3C-silicon carbide by GW (G0W0@PBE) -> calculated band gap E_g 2.23 eV; vs lab value: band gap = 2.2 eV (3C, bulk)
PbSiAs₂ (P3m1) by PBEsol+D3(BJ)+SOC -> density of states within about 0.2 eV of the Fermi energy 0.140 states/eV per atom